compound  symmetry  method  result
AlBaIr  Pnma  r2SCAN meta-GGA  lightness (L*) 78; color coordinate a* 0.00; yellowness (b*) 3; chroma C* 4
Au<sub>4</sub>In<sub>9</sub>La<sub>11</sub>  Cmmm  r2SCAN meta-GGA  N(E<sub>F</sub>) with SOC 0.66 per eV per atom
VCrRuSi  F-43m  r2SCAN meta-GGA  cell volume per atom 12.5 Å3/atom
GeS  P212121  r2SCAN meta-GGA  energy separation ΔE to the next valence band 0.00 eV
As<sub>3</sub>InZn<sub>4</sub>  R-3m  r2SCAN meta-GGA  barycentre of the filled part of the As 4s band referenced to the Fermi energy -11.37 eV; As 4p electron count per atom (filled states) 4.5; barycentre of the filled part of the As 4p band referenced to the Fermi energy -3.39 eV
WC-type HfS  -  r2SCAN meta-GGA  S quadrupolar coupling constant C<sub>Q</sub> (absolute value) 2.66 MHz; frequency of the uppermost S NQR line 1.33 MHz
BaMoFeP2  I-4m2  r2SCAN meta-GGA  lightness (L*) 70; color coordinate a* -1; yellowness (b*) -2; chroma C* 2
Ga<sub>6</sub>Mg<sub>2</sub>Ni  C2/m  r2SCAN meta-GGA  formation energy per atom -0.13 eV atom⁻¹